Calculated properties

Q: What does mBEEF give for a (100)-oriented YMnFeSi2 surface (space group I-4m2, no. 119) (7.7 Å slab)?
A: The D(E) averaged from about 0.2 eV below to about 0.2 eV above EF is 0.503 states/eV per atom, the DOS spin polarization near EF is -3.92 % and the maximum local spin moment is 3.517 μB.